Calculated properties

When Mn2 Sn7 Sr3 (No. 65) is calculated with r2SCAN meta-GGA, the bandgap calculated with spin–orbit coupling (SOC) is 0.00 eV.

When CsSbBrF3 (P-1) is calculated with r2SCAN meta-GGA, the VB1–VB2 splitting is 0.10 eV.